Calculated properties

Calculations on rhombohedral ordered Ga₀.₈Al₀.₂N (R3m) with DFT-r2SCAN (remark: without LO-TO splitting) yield a highest Γ-point phonon frequency of 795 cm^-1.
With optB88-vdW, we obtain for MgCdMn4Te6 (P3m1) (remark: not the ground state) a maximum atom-resolved spin moment of 4.308 μB.
With PET-OMAD-S (machine-learned potential), we obtain for tetragonal ScAuIn₅ (P4/mmm) a compression modulus of 65 GPa.
Calculations on FeB-type TiSi (Pnma) with DFT-HSE06 yield a near-Fermi-level density of states (DOS, window half-width ≈ 0.2 eV) of 0.190 states/eV per atom.
Calculations on HfAu (Pmma) with r2SCAN+SOC yield a mean atomic volume of 19 Å^3/atom.
With DFT-PBEsol, we obtain for In3AlN3Sb (Pmm2) a Θ_D (elastic) of 302.3 K.
Calculations on tetragonal NaIn₃P₂Te₂ (P-4m2) (at the lattice parameters of NaIn₃P₂Se₂) with DFT-PBEsol (remark: without LO-TO splitting) yield a highest Γ-point phonon frequency of 340 cm^-1.
Calculations on Pd2Cu2InSn (I4mm) (-0.8% biaxial strain in the (110) plane) with DFT-HSE06 yield a computed band gap of 0.0 eV.
Calculations on orthorhombic ordered Ga₀.₂₅Al₀.₇₅Sb₀.₇₅As₀.₂₅ (Pmm2) (-0.75% equibiaxial strain in (100)) with revTPSS yield an E_strain of 1.151 meV/atom and an average in-plane stress (tensile positive) of -0.886 GPa.
With DFT-HSE06, we obtain for rhombohedral ordered Hg₀.₂₅Cd₀.₇₅S₀.₇₅Se₀.₂₅ (R3m) a formation energy from the elements of -0.6 eV/atom.
With PET-OMAD-S (machine-learned potential), we obtain for rhombohedral ordered Sc₀.₅In₀.₅N (R-3m) (at p = 3 GPa) a mean atomic volume of 12 Å^3/atom.
With rigid-ion Morse (force field), we obtain for orthorhombic ordered Mg₀.₇₅Zn₀.₂₅O (Pmmm) (under biaxial strain of +2.4% in the (001) plane, other dimensions fixed) an E_strain of 13.10 meV/atom and an average in-plane stress (tensile positive) of 8.761 GPa.